{"compound": "clean (110) surface of tungsten", "system": "Mo atom (in MoO2; bonded to 2 O, and to 3 W of the surface) of the adsorbed product of the step MoO2Cl* → MoO2* + Cl* (earlier: MoO2Cl2 dissociates at its bond to Cl), surface coverage 0.88 nm⁻²", "method": "r2SCAN+rVV10", "remark": "the product may have lower forms", "Mo-O bond length (min) [Å]": 2.17, "longest Mo–O bond length [Å]": 2.20, "minimum Mo–W bond distance to the substrate [Å]": 2.42, "longest Mo–W bond length to the surface [Å]": 2.78, "perpendicular height above the outermost heavy atom of the adsorbate-free substrate [Å]": 1.8}
{"compound": "SiF4 adsorbed on Si-terminated hexagonal MoSi2(10-11)", "method": "optB88-vdW//rev-vdW-DF2", "remark": "the same calculation in rev-vdW-DF2 missed its lab check on binding energies", "adsorption free energy in the harmonic approximation at 200 °C and 10 Pa [eV]": 0.78, "adsorption free energy in the harmonic approximation at 300 °C and 10 Pa [eV]": 0.99, "adsorption free energy in the harmonic approximation at 400 °C and 10 Pa [eV]": 1.19}
{"compound": "am-HfO2 with 6.7 F per nm² of surface", "system": "ligand transfer F* + SiHCl(CH3)2 → Cl* + SiHF(CH3)2, which hands Cl to a top Hf atom (originally bonded to 5 F and 1 O), 1.19 nm² supercell", "method": "transition-state theory on ωB97M-V//r2SCAN+rVV10", "remark": "r2SCAN+rVV10 missed its lab check on barriers; a higher saddle may lie on the way; one patch of a glass that a learned potential made; the barrier may be largely the molecule's release from another site; the surface is metastable, as it has a lower form", "log10 of the rate in s⁻¹ at which a free site reacts over the barrier with the gas at 1 Torr, 250 °C": -0.3, "log10 of the rate in s⁻¹ at which a free site reacts over the barrier with the gas at 1 Torr, 350 °C": -0.1, "log10 k (k in s⁻¹) at 150 °C, starting from the adsorbed state": -0.6, "log10 k (k in s⁻¹) at 250 °C, starting from the adsorbed state": 1.8, "log10 k (k in s⁻¹) at 350 °C, starting from the adsorbed state": 3.5}
{"compound": "polar-face SiO2/4H-SiC interface model 2", "system": "Si atom (bonded to 4 C at 1.85 to 1.88 Å; 1.8 Å from the defect's centre; 1.4 Å into the 4H-SiC from the interface at the C face (000-1) of 4H-SiC) at a C dangling bond (backed by three Si) (charge 0; spin moment 1 μB; 1.0 Å into the 4H-SiC from the interface at the C face (000-1) of 4H-SiC) in a stack", "method": "HSE06 ΔSCF", "remark": "atoms' shifts narrowly missed their lab check; one small model of the interface; the mean of any spin-split line; the frozen core made Si's shifts 12% too large in test molecules", "Si 2p core-level shift (CLS) referenced to the same atom in the defect-free cell [eV]": -0.04}
{"compound": "zinc and silicon co-doped AlN, hexagonal BN-like polymorph with planarity enforced, 8.33% and 8.33% of cation sites respectively", "system": "in-plane lattice fixed to that of wurtzite (0001) at +1% biaxial strain, one Al40Zn4Si4N48 special quasirandom structure", "method": "r2SCAN+rVV10", "ECN(Al)": 3.7, "mean bond distance of Al to its bonded neighbours [Å]": 1.844, "ECN(Zn)": 3.5, "mean bond distance of Zn to its bonded neighbours [Å]": 1.919, "ECN(Si)": 3.6, "mean bond distance of Si to its bonded neighbours [Å]": 1.753}
{"compound": "a-InGaZnO4 (6.9 OH/nm²)", "system": "reaction aniline → NHPh* + H* (by N-H scission), surface cell area 1.16 nm²", "method": "optB88-vdW//r2SCAN+rVV10", "remark": "not checked against measurements; one patch of a glass that a learned potential made; the slab has a lower form", "ΔE_rxn (separated reactants → adsorbed products) [eV]": -1.32}
{"compound": "Ru(MeCp) adsorbed on Ru(0001)", "method": "rev-vdW-DF2", "shortest Ru_ads–Ru_surf distance [Å]": 2.44, "longest Ru-C bond length in the adsorbate [Å]": 2.30, "d_max(C-C) within the adsorbate [Å]": 1.49}
{"compound": "α-quartz SiO2(0001) with a geminal silanol density of 9.7 nm⁻²", "system": "etch step (*O)SiF3 + HCl(g) + H2O(g) → *OH + H2O(g) + SiClF3(g) (HCl breaking the last Si-O back bond, with H2O as the proton's relay; once the site has reacted with 1 HF), cell area 1.44 nm²", "method": "HSE06-D3(BJ)//r2SCAN+rVV10", "remark": "not checked against measurements; a better way to the gas may need less", "energy to remove the two co-adsorbed product molecules to the gas phase [eV]": 1.33}
{"compound": "a free-standing (111) film of 2 cation layers cut from cubic (Fm-3m) ZrO2", "system": "bare, held to its symmetry", "method": "r2SCAN+rVV10", "remark": "not checked against measurements; keeps its phase only while its symmetry is held", "surface stress fxx (x along the 7.18 Å cell edge, tensile > 0) [N/m]": 5.21, "τ⊥ (surface stress normal to the 7.18 Å cell edge, tension positive) [N/m]": 5.20, "surface shear stress magnitude along the 7.18 Å cell vector [N/m]": 0.00}
{"compound": "amorphous mixed oxide of indium, gallium and zinc in the atomic proportions 1:3:6", "system": "11 non-hydroxyl O atoms (those within 4 Å of the defect) at interstitial H (charge +1; as a hydroxyl; nearest metals Ga at 2.4 Å, Zn at 2.6 Å, Zn at 2.7 Å, Zn at 2.8 Å and Ga at 3.2 Å)", "method": "r2SCAN", "remark": "not checked against measurements; a learned potential made the glass; without the cell's charged background, about 0.2 eV higher per unit of positive charge", "mean O 1s binding energy shift in the initial-state approximation, relative to the same atoms without the defect [eV]": 0.07}
{"compound": "gas-phase dissociation ZnEt(SMe) → ZnEt + SMe", "method": "PBE0-D3(BJ)//ωB97X-D3(BJ)", "remark": "not checked against measurements", "0 K bond dissociation energy [eV]": 3.24}
{"compound": "CH2CHCHCCH2 adsorbed on Mo(111)", "method": "RPBE//rev-vdW-DF2", "remark": "the same calculation in rev-vdW-DF2 missed its lab check", "adsorption energy E_ads (negative = bound) [eV]": -2.14, "reaction energy of formation from gaseous CH4 and gaseous H2 [eV]": 5.41}
{"compound": "Si-H cleavage reaction between the F⁻ anion and silicon in aqueous media (cluster model: SiH(SiH3)2-H)", "system": "3 additional explicit H₂O, etchant at 1 mol L⁻¹, associative reaction path", "method": "ωB97M-V/SMD//B3LYP-D4", "remark": "this method missed its lab check", "maximum Gibbs energy rise from the reactants or any minimum to a later transition state at 25 °C [kJ/mol]": 117.4, "log10(k_Eyring/s⁻¹) per bond at 25 °C with 1 mol/L etchant": -7.8, "base-10 logarithm of the second-order rate constant per bond in L/(mol·s) from the Eyring equation at 25 °C and infinite dilution": -7.8}
{"compound": "F on O's site in amorphous In-Ga-Zn oxide (In:Ga:Zn = 1:1:4)", "system": "at an O site originally bonded to Ga at 1.82 Å, Zn at 1.90 Å, Zn at 1.94 Å", "method": "HSE06 (relaxed in HSE06)", "remark": "a learned potential made the glass; not checked against measurements; one site in one model", "charge-state transition level (1+/1-) under the CBM [eV]": -0.35}
{"compound": "the gas-phase dissociative electron attachment e⁻ + AsCl2(NHMe) → AsCl(NHMe)⁻ + Cl", "method": "r2SCAN-D4//ωB97X-D3(BJ)", "remark": "not checked against measurements", "thermochemical reaction threshold ΔE(0 K) [eV]": 2.05}
{"compound": "ordered Hf0.5Zr0.5O2", "space_group": "Pc", "system": "Ge hopping between interstitial positions, an ordered alloy, path: the lowest for long-range travel along one line, charge +4", "method": "HSE06", "remark": "not checked against measurements", "migration barrier [eV]": 2.51}
{"compound": "metathesis reaction RuOF4 + BH3 → RuH(O)F3 + BH2F in the gas phase", "method": "ωB97X-D3(BJ)", "Ru–F interatomic distance for the bond that reacts in the first reactant [Å]": 1.83, "MBO of the reacting Ru–F bond in reactant 1": 0.83, "Hirshfeld stockholder charge of the first reactant's ruthenium atom [e]": 1.00, "internuclear distance of the reacting B–H bond in the second reactant [Å]": 1.20, "MBO(B–H) for the reacting bond in the second reactant": 0.98, "Hirshfeld partial charge on the B atom of the second reactant [e]": 0.18}
{"compound": "(2×1)-reconstructed Si(100) surface with each dimer atom capped by a single Cl", "system": "etch step (*Si)2(*SiCl)Si• + CH3F(g) → (*Si)2(*SiCl)SiF + CH3(g) (the dangling bond taking F from CH3F), cell area 1.18 nm²", "method": "transition-state theory on RPBE//r2SCAN+rVV10", "remark": "r2SCAN+rVV10 missed its lab check on barriers; semilocal DFT tends to lower or remove radicals' barriers", "log base 10 of the number of barrier crossings per second per open site from the gas at 25 °C and 1 Torr": -8.4, "log base 10 of the number of barrier crossings per second per open site from the gas at 250 °C and 1 Torr": -3.3, "log base 10 of the number of barrier crossings per second per open site from the gas at 600 °C and 1 Torr": -0.3}
{"compound": "β-Si3N4", "system": "O in an interstitial position (O_{i}), charge +1, spin 1/2, about C1 symmetry, nucleus: Si with 4 N at 1.69 to 1.80 Å, 1.8 Å from the atom with the most spin, the lower in isotropic coupling's size of 2 such", "method": "r2SCAN on HSE06 geometries", "remark": "the isotropic part lacks core polarization", "²⁹Si a_iso [MHz]": 16.2, "anisotropic HF interaction constant b for ²⁹Si (defined by A∥ = a + 2b) [MHz]": -0.67}
{"compound": "zinc-blende Si0.5Ge0.5", "system": "Si vacancy defect (Vac_{Si}), an ordered alloy, charge -2, spin 1, about C3v symmetry, nucleus: Si with 4 Ge at 2.40 to 2.41 Å, 2.41 Å from the atom with the most spin, mean of 3 alike", "method": "DD-PBE0 on HSE06 geometries", "remark": "the ground state is unsure; rough, as it's sensitive to the k-mesh; the isotropic part lacks core polarization", "²⁹Si a_iso [MHz]": -4.09, "anisotropic HF interaction constant b for ²⁹Si (defined by A∥ = a + 2b) [MHz]": -1.03}